According to revPBE0, C₂₈H₂₄N₂O₄S₄ (P1̄) (at 3 GPa) has a computed band gap Eg of 2.05 eV.
At the HSE level, Ti3NbAl2 (P4/mmm) shows a computed band gap Eg of 0.00 eV.